Crystal & System & Method & Remark & N 1s BE (vs. E_vac of the adsorbate-free surface, one-point calibration to experiment) [eV] & N 1s binding energy shift relative to the substrate peak [eV] \\
\hline
adsorbate-free β-Si3N4(0001) & surface N atom (bonded to 2 Si, and to C and Co of the adsorbate; 0.3 Å below the adsorbate-free surface's top heavy atom) beside intact adsorbed dicobalt hexacarbonyl tert-butylacetylene, coverage 0.67 per nm² & HSE06 ΔSCF on r²SCAN+rVV10 geometries & its lab check passed, but had no case like this; the surface is metastable, as it has a lower form; partly dissociated, with a bond stretched by over 18%; at best metastable, as a reacted form is lower; a bond of the surface opens & 404.16 & 1.50 \\